Simulation summary

Within RPBE+D4, volume diffusion of carbon in iridium (remark: the same calculation in r2SCAN missed its lab check) is found to have an activation energy for diffusion (including any defect formation energy) of 1.78 eV.